When Ga2AlP3 in C222 (+1.5% biaxial strain in the (010) plane) is calculated with PET-OMAD-S (machine-learned potential), the volume is 20.5 Å³/atom.

When ReCoNiAl in P4mm is calculated with SevenNet-l3i5 (machine-learned potential), the shear modulus (Hill average) is 73.42 GPa, the Young's modulus (Hill average) is 202.1 GPa, the elastic constant C11 is 365.1 GPa, the elastic constant C12 is 206.8 GPa, the elastic constant C13 is 248.9 GPa and the elastic constant C33 is 311.9 GPa.